Computed values

cubic lithium yttrium ruthenium hydride LiYRuH$_{6}$ [F-43m] by r²SCAN => EFG V$_{zz}$ (Li) 0.00 ×10²¹ V/m², EFG V$_{zz}$ (Y) 0.00 ×10²¹ V/m², EFG V$_{zz}$ (Ru) 0.00 ×10²¹ V/m², EFG V$_{zz}$ (H) 0.89 ×10²¹ V/m², H-site field-gradient asymmetry parameter 0.44, magnitude of e²qQ/h at the H site 0.062 MHz
tetragonal yttrium gallium antimonide YGa$_{2}$Sb [P4/mmm] by r²SCAN => EFG V$_{zz}$ (Sb) 12.6 ×10²¹ V/m², Sb-site field-gradient asymmetry parameter 0.00, magnitude of e²qQ/h at the Sb site 166 MHz, highest pure quadrupole resonance frequency of antimony 49.8 MHz
orthorhombic palladium platinum arsenide PdPt$_{14}$As [Amm2] by r²SCAN => EFG V$_{zz}$ (As) 3.03 ×10²¹ V/m², As-site field-gradient asymmetry parameter 0.48, magnitude of e²qQ/h at the As site 22.8 MHz, highest pure quadrupole resonance frequency of arsenic 11.8 MHz
tetragonal yttrium aluminum germanide Y$_{2}$AlGe$_{2}$ [P4/mbm] by r²SCAN => EFG V$_{zz}$ (Ge) -10.8 ×10²¹ V/m², Ge-site field-gradient asymmetry parameter 0.40, magnitude of e²qQ/h at the Ge site 51.1 MHz, highest pure quadrupole resonance frequency of germanium 8.40 MHz
tetragonal hafnium nickel phosphide Hf$_{4}$NiP [P4/mcc] by r²SCAN => EFG V$_{zz}$ (Hf) 7.92 ×10²¹ V/m², Hf-site field-gradient asymmetry parameter 0.18, magnitude of e²qQ/h at the Hf site 646 MHz, highest pure quadrupole resonance frequency of hafnium 138 MHz, EFG V$_{zz}$ (Ni) 3.16 ×10²¹ V/m², Ni-site field-gradient asymmetry parameter 0.00
Nb4VSn2 [R-3m] by r²SCAN => EFG V$_{zz}$ (V) -4.05 ×10²¹ V/m², V-site field-gradient asymmetry parameter 0.00, magnitude of e²qQ/h at the V site 5.09 MHz, highest pure quadrupole resonance frequency of vanadium 1.09 MHz, EFG V$_{zz}$ (Sn) 2.75 ×10²¹ V/m², Sn-site field-gradient asymmetry parameter 0.00
monoclinic gallium vanadium molybdenum oxide Ga$_{2}$VMoO$_{6}$ [C2/c] by r2SCAN+U => EFG V$_{zz}$ (Ga) 5.47 ×10²¹ V/m², Ga-site field-gradient asymmetry parameter 0.30, magnitude of e²qQ/h at the Ga site 22.6 MHz, highest pure quadrupole resonance frequency of gallium 11.5 MHz, EFG V$_{zz}$ (V) -6.09 ×10²¹ V/m², V-site field-gradient asymmetry parameter 0.06
rhombohedral NiRa$_{2}$PoO$_{6}$ [R-3m] by r2SCAN+U => EFG V$_{zz}$ (Ni) 0.73 ×10²¹ V/m², Ni-site field-gradient asymmetry parameter 0.13, magnitude of e²qQ/h at the Ni site 2.87 MHz, highest pure quadrupole resonance frequency of nickel 1.44 MHz